FNa3Te (R-3m, no. 166), Sb replacing Te, 1 of 7 replaced
functional: r²SCAN
ΔE_sub: 2.68 eV